{"compound": "amorphous InGaZnO₄ with a low mass density of 4.75 g cm⁻³", "system": "O atom (bonded to 1 In, 1 Ga and 1 Zn; 3.74 Å from the defect) at interstitial H (charge -1; as a hydroxyl; nearest metals Zn at 2.4 Å, Zn at 2.4 Å, Zn at 2.5 Å, Zn at 2.5 Å and Ga at 2.6 Å)", "method": "r2SCAN", "remark": "not checked against measurements; a learned potential made the glass; it may ionize in a larger cell; metals trap two of the electrons, and in HSE06 such forms are almost never as stable as charge +1; without the cell's charged background, about 0.2 eV higher per unit of positive charge; with the core hole its sign may differ", "initial-state O 1s binding-energy shift (relative to its element's mean in the defect-free film) [eV]": 0.01, "initial-state O 1s binding-energy shift (relative to the same atom without the defect) [eV]": 0.03}